First-principles data

Compound; Space group; Method; C44 [GPa]; ν (Hill average); Longitudinal sound speed in the polycrystalline material [km s⁻¹]; Polycrystalline transverse sound velocity [km s⁻¹]; θ_D from the mean sound velocity [K]
YScAgCu; #99; PET-OMat-S (machine-learned potential); 33.31; 0.327; 4.242; 2.152; 262.2